DFT results

Compound & System & Theory & Remark & Total spin population on the Al atoms [electrons] & Total spin population on the H atoms [electrons] & Total spin population on the O atoms [electrons] \\
\hline
theta-alumina & H interstitial (H_i), charge state 0, total spin 1/2, point group approx. Cs & HSE06 hybrid DFT & this charge is never the stable one & 0.07 & 0.54 & 0.39 \\